Computed values

Q: What does HSE give for the point defect Mn_Si in 4H-SiC (4H polytype, charge -2, spin 5/2, on the hexagonal site of Si, about C3v symmetry, nucleus: Si with 4 C at 1.82 to 1.90 Å, 3.08 Å from the atom with the most spin, mean of 3 alike)?
A: The ∫(ρ↑ − ρ↓) dV over the atom's Voronoi cell is 0.019 electrons, the net s-electron spin within the atom's projector augmented-wave sphere is 0.003 electrons, the l = 1 component of the spin population in the atom's PAW sphere is 0.005 electrons and the d-projected spin magnetization within the atom's PAW sphere is 0.003 electrons.